DFT results

Ta₃Ru₂ (space group P4/mmm), P = 1.5 GPa / DFT-PBEsol / density of states within about 0.2 eV of the Fermi energy 0.955 states/eV per atom
B4N3As (space group Pmm2) / DFT-PBEsol / mean atomic volume 8 A^3/atom
wurtzite InN (space group P63mc), +1.5% uniaxial strain along [1-100] / vdW-DF-cx / lowest optical phonon frequency at Γ (imaginary shown as negative) 80.89 cm-1
Hf₂ZrTiO₈ (space group P4̄m2) / DFT-PBE / conduction-band effective mass 1.32 m_e
Ga₅AlP₃As₃ (space group Cm) / DFT (LDA) (remark: doubtful: it includes the strain energy of another functional's geometry) / E_f -0.4 eV atom⁻¹
MgCdZn2O4 (space group Cm), +3% uniaxial strain along [010] / PET-OMat-S (machine-learned potential) / strain energy 3.468 meV/atom / uniaxial stress (tension positive) 2.725 GPa
cubic LaAlO3 (space group Pm-3m) / PET-OMat-S (machine-learned potential) / lowest optical phonon frequency at Γ (imaginary shown as negative) 134.6 cm-1
KCaCO3F (space group P-6m2), +2% biaxial strain in the (0001) plane, other dimensions held / DFT-r2SCAN / mean NN distance 1.779 Å / minimum first-shell distance around K 2.809 Å / longest K bond length in the first coordination shell 2.995 Å
SnGeSTe (space group R3m), +1.12% shear strain between [1-100] and [0001] / r2SCAN+rVV10 / conduction-band effective mass 0.20 m_e
CsI (space group Pm-3m), on the lattice of TlI / B3LYP / calculated smallest valence-to-conduction band gap at the same k-point 5.261 eV [experiment: unstrained CsI (CsCl type, Pm-3m): band gap = 6.1 eV (mostly low-temperature values)]
InAlPSb (space group Pmm2), in the unit cell of GaAlPSb / PBE+D3(BJ) / calculated bandgap energy 0.5 eV
TiSSe, sheet, on the lattice of SnSSe / DFT-HSE06 (remark: doubtful) / electron affinity (EA) 5.0 eV
Mo₂IrCu (space group Pmm2) / PET-OMAD-S (machine-learned potential) / lowest optical phonon frequency at Γ (imaginary shown as negative) 91.07 cm-1
Pd₃AuInSn (space group P3m1) / LAK / E_f -0.4 eV atom⁻¹
rocksalt LaP, (001) biaxial strain, ε = +2.4% / PBE0 (remark: doubtful: the step to a band edge, which was taken from another method's bands, may not hold here) / calculated smallest valence-to-conduction band gap at the same k-point 1.212 eV
Ge₃S₂Se (space group I4/mmm) / DFT-r2SCAN / mean atomic volume 21 A^3/atom